Computed values

crystal	symmetry	system	theory	remark	result
Zn2SnPbSb4	I-4	under an applied pressure of 3 GPa	r2SCAN	-	lowest Γ-point phonon frequency excluding acoustic modes (imaginary reported as negative) 35.64 1/cm
Mg2ZrIn5	C222	-	r2SCAN	-	mean interatomic distance between indium and its 12 nearest neighbouring atoms 3.233 Å
HfFeIrTl	F-43m	-	MACE-MPA-0 (machine-learned potential)	-	polycrystalline P-wave velocity 3.898 km/s; aggregate shear-wave velocity VS 1.907 km/s; θD from elastic constants 248.8 K
Mg6Cu2Pd	P-3m1	-	r²SCAN+SOC	-	ΔEf -0.2 eV/atom
Ca2AuCu3	Cm	using the Ca2AuZn3 cell parameters	PBEsol	-	electron-phonon mass enhancement parameter λ 0.225; electronic mean free path at T = 300 K 14.54 nm
GaI	C2/m	-	rVV10	without LO-TO splitting	maximum zone-center phonon frequency (no LO-TO splitting) 298 1/cm
ordered W0.5Mo0.5O3	R3m	under uniaxial strain of +2% in the [0001] direction	ωB97X	-	calculated lowest direct band-gap energy E_dir 8.903 eV; strain-induced change in total energy 2.403 meV/atom; uniaxial tensile stress (negative in compression) 2.914 GPa
ScAl	P21/m	-	r2SCAN	-	mean atomic volume 20 A^3/atom
BaIn2Se4	I422	-	PBEsol	-	directionally averaged hole effective mass (harmonic mean) 0.895 mₑ; modulus of rigidity (Hill average) 16.22 GPa; E_VRH 40.83 GPa; elastic constant C11 45.26 GPa; elastic constant C12 15.57 GPa; elastic constant C13 15.84 GPa
Sc2HfCdC	P4/mmm	-	LDA	-	ΔEf -0.5 eV/atom
Ag2ZnSnS4 (AZTS)	I-42m	under biaxial strain of -0.5% in the (110) plane	LDA	-	mean atomic volume 21 A^3/atom
ordered Mg0.75Cd0.25Te	P-43m	-	r2SCAN	-	orientation-averaged phonon thermal conductivity at 300 K 7.447 W/mK; isotopically pure lattice thermal conductivity κ_pure at 300 K, averaged over x, y and z 7.672 W/mK
Mg2SiGe2	Cm	-	PBEsol	-	calculated E_gap 0.0 eV
V5Ni	Cmmm	using the V5Pt cell parameters	HSE06	-	D(E) averaged from about 0.2 eV below to about 0.2 eV above EF 0.722 states/eV per atom
Ca3AlN3	P4/mmm	under uniaxial strain of +1% in the [001] direction	PBEsol	-	lowest Γ-point phonon frequency excluding acoustic modes (imaginary reported as negative) 117.1 1/cm
LaTa2Ru3	P4/mmm	-	HISS	-	D(E) averaged from about 0.2 eV below to about 0.2 eV above EF 0.489 states/eV per atom
TiPtHg	P4/nmm	-	MACE-MPA-0 (machine-learned potential)	-	K0 93 GPa
BaLa2ZrO6	R3	-	mBEEF	doubtful	electron effective mass m* 2.82 mₑ
TlInPBi	Cc	-	LDA	-	maximum zone-centre vibrational frequency of the computational cell 308.8 1/cm
WSi	P4/nmm	-	r2SCAN	-	mean atomic volume 14 A^3/atom
ScCo2Al	Fm-3m	using the ScCo2Sn cell parameters	PET-OMat-S (machine-learned potential)	without LO-TO splitting	maximum zone-center phonon frequency (no LO-TO splitting) 255 1/cm
NbCo5	F-43m	at 6 GPa	PBEsol	without LO-TO splitting	maximum zone-center phonon frequency (no LO-TO splitting) 441 1/cm
Cu6TaVTe8	P-4m2	-	v2-sregTM	-	directionally averaged hole effective mass (harmonic mean) 0.436 mₑ
Sc3Ag2Zn	P4/mmm	-	LDA	-	mean atomic volume 18 A^3/atom
ordered BCl1.5I1.5	P-6	under an applied pressure of 0.5 GPa	HSE06+D3	without LO-TO splitting	maximum zone-center phonon frequency (no LO-TO splitting) 950 1/cm
Ir2SnGeTe8	P-1	-	PBEsol	-	mean interatomic distance between germanium and its 6 nearest neighbouring atoms 2.839 Å
Mg2ScSn	P4/mmm	(001) in-plane biaxial strain of +2.4%, no out-of-plane cell relaxation	SG4	-	calculated E_gap 0.0 eV
Y2WN4	Fddd	-	evGW@r²SCAN	-	calculated E_gap 2.3 eV
Y2NiMg	P4/mmm	-	HISS	doubtful	average Fermi velocity 5.173 10⁵ m/s
HfTi2O6	Cm	-	TPSSh	-	calculated lowest direct band-gap energy E_dir 3.470 eV
CsBi2F7	Cmmm	under an applied pressure of 5 GPa	MS0	-	mean atomic volume 18 A^3/atom
CdPbAs2	P-4m2	-	HSE06	doubtful: it includes the strain energy of another functional's geometry	ΔEf 0.0 eV/atom